{"compound": "Cl2Lu2N", "space_group": "P-3m1, No. 164", "method": "rev-vdW-DF2", "formation energy [eV per atom]": -2.1}
{"compound": "BCMo2", "space_group": "Cmcm, No. 63", "method": "PBE", "formation energy [eV per atom]": -0.3}
{"compound": "AsCsMoO6", "space_group": "Ima2, No. 46", "method": "r2SCAN", "formation energy [eV per atom]": -1.9}
{"compound": "Cu2La3Si4", "space_group": "P-62m, No. 189", "method": "r2SCAN+rVV10", "formation energy [eV per atom]": -0.8}
{"compound": "F4Hg2OTa", "space_group": "P-1, No. 2", "method": "r2SCAN+rVV10", "formation energy [eV per atom]": -2.5}
{"compound": "CaSnAsBr3", "space_group": "R3m", "method": "r2SCAN+rVV10", "formation energy [eV per atom]": -1.3}
{"compound": "Se5Ta3Te", "space_group": "Cm, No. 8", "method": "r2SCAN+rVV10", "formation energy [eV per atom]": -0.8}
{"compound": "Al2As2K2O7", "space_group": "R-3m, No. 166", "method": "r2SCAN", "formation energy [eV per atom]": -2.3}